Simulation summary

* GaAlSe3 (#12): r²SCAN me* 0.11 m_e
* Zr2Si3C5 (#160): PBE (remark: doubtful) me* 0.49 m_e